Calculated properties

- Ru growth on Ru(10-11) by thermal ALD, half-cycle A: Ru(tmm)(CO)3, half-cycle B: HCOOH, doses: 10 Pa for 2 s then 100 Pa for 10 s, with 5 s purges, tmm: trimethylenemethane: a mean-field microkinetic model on optB88-vdW//rev-vdW-DF2 (worse than guessing on published processes) (remark: this model missed its lab check; the model has no sink for the precursor's carbon, so any that stays limits growth) bottom of the ALD process temperature window, scan of 50–400 °C 325 °C
- Rh thermal ALD process [RhCl(PF3)2]2/HCHO on Rh(111), doses: 10 Pa for 2 s then 100 Pa for 10 s, with 5 s purges: a mean-field microkinetic model on r²SCAN+rVV10//rev-vdW-DF2 (worse than guessing on published processes) (remark: this model missed its lab check; the slab's lower magnetic state isn't used) bottom of the ALD process temperature window, scan of 50–400 °C 175 °C, upper temperature limit of the ALD window (scanned from 50 to 400 °C) 400 °C
- thermal ALD of Mo on Mo(321) from Mo(CH2CHCH2)Cp(CO)2, then O3, doses: 10 Pa for 2 s then 100 Pa for 10 s, with 5 s purges: a mean-field microkinetic model on RPBE//rev-vdW-DF2 (worse than guessing on published processes) (remark: this model missed its lab check; every site acts as a step edge in the model; the precursor already loosens a ligand as it lands; the model has no sink for the precursor's carbon, so any that stays limits growth; temperatures at which the model couldn't be solved count as giving no growth; saturation is unsure, as dense layers rebuild the surface) bottom of the ALD process temperature window, scan of 50–400 °C 250 °C
- thermal ALD of Ir on Ir(111) using sequential pulses of CpIr(C2H4)2, O2 and NH3, doses: 10 Pa for 2 s then 100 Pa for 10 s then 100 Pa for 10 s, with 5 s purges: a mean-field microkinetic model on r²SCAN+rVV10//rev-vdW-DF2 (worse than guessing on published processes) (remark: this model missed its lab check; the model has no sink for the precursor's carbon, so any that stays limits growth) bottom of the ALD process temperature window, scan of 50–400 °C 225 °C